formula, symmetry, functional, net magnetization μ₀M with unconstrained spin directions [T], stabilization energy of the lowest collinear or noncollinear state relative to the ferromagnet [meV per magnetic atom]
Bi₅Fe₇O₁₈, #5, r²SCAN, 0.09, 272
Mn₂GaGe, #107, r²SCAN, 0.00, 214